DFT results

r2SCAN meta-GGA run on arsenic-substituted Al0.75Sc0.25N in the wurtzite structure at an anion-site concentration of 2.08%, fully relaxed Al36Sc12N47As supercell, one special quasi-random structure finished: static permittivity perpendicular to c (at fixed strain) = 9.34, static permittivity along c (at fixed strain) = 12.47
r2SCAN meta-GGA run on amorphous InGaZnO4 with a low mass density of 5.53 g cm⁻³, 13 O atoms (those within 4 Å of the defect) at an O vacancy holding one H (charge +1; as H on metal; the missing O was bonded to 1 In and 2 Zn; nearest metals Zn at 1.5 Å, Zn at 1.6 Å, In at 2.5 Å, Ga at 2.9 Å and Zn at 3.4 Å) (remark: not checked against measurements; a learned potential made the glass; without the cell's charged background, about 0.2 eV higher per unit of positive charge) finished: mean initial-state O 1s binding-energy shift (relative to the same atoms without the defect) = -0.06 eV
ωB97M-V//ωB97X-D3(BJ) run on the gas-phase dissociative electron attachment e⁻ + WOCl4(OH2) → WOCl3(OH2) + Cl⁻ (remark: not checked against measurements) finished: thermochemical threshold energy at 0 K = -1.14 eV
PBEsol ΔSCF on r2SCAN geometries run on diamond cubic elemental silicon (Fd-3m), substitutional Sc dopant (Sc(Si)), charge +1, atom: Si with 3 Si at 2.32 to 2.46 Å and 1 Sc at 2.57 Å, 2.5 Å from the defect (remark: such values missed their lab check; one k-point can split like atoms by about 0.3 eV; the frozen core may make Si's shifts 10 to 20% too large) finished: core-level Si 2p binding-energy shift (relative to the perfect crystal) = -0.36 eV
PBE0-D3(BJ)//ωB97X-D3(BJ) run on H atom loss from gaseous TiHCl2 to form TiCl2 (remark: not checked against measurements) finished: bond dissociation energy at 0 K = 2.33 eV
rev-vdW-DF2 run on bare Ru(0001), ordered monolayer of the amine C12H27N (R-NH2 → RNH2*, R = dodecyl), 3.97 molecules per nm², 1 per cell (remark: not checked against measurements) finished: reaction energy per molecule (from the uncoated surface and the gas, negative if favourable) = -2.07 eV, reaction energy per area (from the uncoated surface and the gas, negative if favourable) = -8.2 eV/nm², work function of the uncoated surface = 5.34 eV
LAK + Boltzmann transport with a constant mean free path run on hexagonal S1 Sn3 Zr5 (P63/mcm), after r2SCAN structural relaxation (remark: the same calculation in r2SCAN missed its lab check; a component's sign depends on the scattering that is assumed; so anisotropic that a polycrystal's value can lie far from the mean) finished: ordinary weak-field Hall coefficient at 295 K (negative if electron-like) (field along a) = 0.044 ×10⁻¹⁰ m³/C, ordinary weak-field Hall coefficient at 295 K (negative if electron-like) (field along c) = 1.49 ×10⁻¹⁰ m³/C, ordinary weak-field Hall coefficient at 295 K (negative if electron-like) (averaged over directions) = 0.525 ×10⁻¹⁰ m³/C
ωB97M-V//r2SCAN+rVV10 run on β-phase Si3N4(0001) covered by 6.0 OH and 6.0 NH per nm², reaction O-H* + HfCl4 → O-HfCl3* + HCl, 1.50 nm² supercell (remark: r2SCAN+rVV10 missed its lab check on barriers; a lower path may exist; includes a surface proton's move; the slab has a lower form) finished: activation barrier (from the adsorbed state) = 1.64 eV
RPBE on rescaled r2SCAN geometries (VASP) run on Al (Fm-3m), Ni on Al's site at the intrinsic stacking fault on (111) (remark: not checked against measurements) finished: segregation energy (on the site nearest the fault plane, negative if bound) = 0.070 eV, segregation energy (on the lowest site near the fault, negative if bound) = -0.046 eV
r2SCAN ΔSCF on r2SCAN+rVV10 geometries run on bare NiSi(010), in the setting Pnma, whose b is the shortest axis, surface Ni atom (bonded to 4 Si, and to Cl of the adsorbate; 0.2 Å above the adsorbate-free surface's top heavy atom; one of 2 alike) beside intact adsorbed SiH2Cl2, coverage 0.89 per nm² (remark: its lab check passed, but had no case like this; the thin slab distorts; the surface is metastable, as it has a lower form; at best metastable, as a reacted form is lower) finished: core-level Ni 2p3/2 binding-energy shift (relative to the substrate's own line) = -0.87 eV, initial-state part of the Ni 2p3/2 shift (relative to the substrate's own line) = -0.82 eV, final-state (screening) part of the Ni 2p3/2 shift (relative to the substrate's own line) = -0.05 eV
RPBE//rev-vdW-DF2 run on the reaction Ti(NH2)F3* → Ti(NH2)F2* + F* on N/Ti-terminated TiN(100) (remark: this method puts whole depositions too far uphill) finished: reaction energy (each species adsorbed separately) = 1.07 eV
HSE06 hybrid DFT run on an adatom of Te on free-standing monolayer GaTe (remark: such values missed their lab check) finished: transition level above valence band (0/-1) = 2.33 eV, transition level below conduction band (0/-1) = -0.16 eV, transition level relative to the vacuum level (0/-1) = -3.40 eV, transition level above valence band (-1/-2) = 2.66 eV, transition level below conduction band (-1/-2) = -0.49 eV, transition level relative to the vacuum level (-1/-2) = -3.07 eV
HSE06 hybrid DFT run on 4H-carborundum (P63mc), Al–vacancy defect pair (Al(Si)–V(C)), 4H polytype, charge 0, spin 1/2, on the hexagonal site of C and the quasi-cubic site of Si, about Cs symmetry, nucleus: Si with 3 C at 1.87 to 1.88 Å, with the most spin finished: net spin on the atom (in its Voronoi cell) = 0.388 electrons, net s spin on the atom (in its PAW sphere) = 0.040 electrons, net p spin on the atom (in its PAW sphere) = 0.147 electrons, net d spin on the atom (in its PAW sphere) = 0.002 electrons
r2SCAN meta-GGA run on tetragonal niobium trialuminide (Al3Nb) (I4/mmm), Ti incorporated on the Nb sublattice (Ti(Nb)), D0_22 structure (remark: not checked against measurements) finished: formation energy relative to that of Ti's most stable site (extreme Al-rich limit, where a native defect costs no energy) = 0.00 eV, formation energy relative to that of Ti's most stable site (extreme Nb-rich limit, where a native defect costs no energy) = 1.05 eV, formation energy relative to that of Ti's most stable site (chemical potentials midway between their two extremes) = 0.00 eV
r2SCAN + Boltzmann transport with electron-phonon scattering run on tetragonal Al2 Ru1 (I4/mmm) (remark: this method missed its lab check; its Fermi surface is small, so slight doping could change this greatly; it has a gap, or nearly one, in some functional, so may be no metal) finished: phonon-limited resistivity at 295 K (along a) = 118 μΩ cm, phonon-limited resistivity at 295 K (along c) = 58.0 μΩ cm, phonon-limited resistivity at 295 K (from the conductivity's mean over directions) = 87.7 μΩ cm, electron mean free path at 295 K, as ρλ over the phonon-limited resistivity = 43.1 nm
r2SCAN meta-GGA run on wurtzite zinc monoxide, N incorporated on the O sublattice (N(O)), net magnetization 1 μB (q = 0), 0 μB (q = -1) (remark: this level is far from its measurements; such values missed their lab check) finished: relaxation energy (charge 0, from the geometry of charge -1) = 0.44 eV, Huang Rhys factor (charge 0, from the geometry of charge -1) = 13, effective phonon energy (charge 0, along the 0/-1 configuration coordinate) = 23 meV, relaxation energy (charge -1, from the geometry of charge 0) = 0.52 eV, Huang Rhys factor (charge -1, from the geometry of charge 0) = 16, effective phonon energy (charge -1, along the 0/-1 configuration coordinate) = 25 meV